LAK on r²SCAN geometries predicts that a Ga atom (bonded to 6 O; 2.54 Å from the defect) at interstitial H (charge -1; as a hydroxyl; nearest metals Ga at 2.4 Å, Ga at 2.5 Å, Ga at 2.7 Å, In at 2.8 Å and Ga at 2.9 Å) in am-InGaZnO4 (remark: such values missed their lab check; a learned potential made the glass; it may ionize in a larger cell; metals trap two of the electrons, and in HSE06 such forms are almost never as stable as charge +1) has a ⁷¹Ga C_Q of -18.1 MHz.